crystal, system, functional, remark, result
tetragonal (P42/nmc) Hf0.5Zr0.5O2 with Lu on 3.12% of the cation sites and Ta on 3.12% of the cation sites, "stress-free, one quasi-random Hf15Zr15LuTaO64 cell", r²SCAN+rVV10, -, "Lu effective coordination number 7.5; d_mean(Lu), bond length 2.263 Å; Hf effective coordination number 6.6; d_mean(Hf), bond length 2.140 Å; Zr effective coordination number 6.7; d_mean(Zr), bond length 2.152 Å"
antipolar Pbca phase of ZrO2 with Lu substituted on 18.8% of the cation sites and 4.69% of the O sites vacant for charge compensation, "zero external stress, random alloy modelled by one Zr26Lu6O61 SQS", r²SCAN+rVV10, a more distorted form of the stress-free antipolar phase is lower, "Lu effective coordination number 6.3; d_mean(Lu), bond length 2.230 Å; Zr effective coordination number 6.6; d_mean(Zr), bond length 2.140 Å; O effective coordination number 3.4; d_mean(O), bond length 2.154 Å"
rutile TiO2 with 1 Lu for Ti and 1 interstitial H in 8 formula units, "lowest arrangement found, stress-free, space group P1", r²SCAN+rVV10, not checked against measurements, effective coordination number (ECoN) of Lu 6; maximum deviation of lutetium from its ideal crystallographic position 0.04 Å; maximum deviation of oxygen from its ideal crystallographic position 0.25 Å; average bond length at the H sites 0.979 Å; shortest H bond length 0.979 Å; effective coordination number (ECoN) of H 1
perovskite LaLuO3, "stress-free, space group Pnma", r²SCAN+rVV10, not checked against measurements, effective coordination number (ECoN) of Lu 6; maximum deviation of lutetium from its ideal crystallographic position 0.00 Å; maximum deviation of oxygen from its ideal crystallographic position 0.73 Å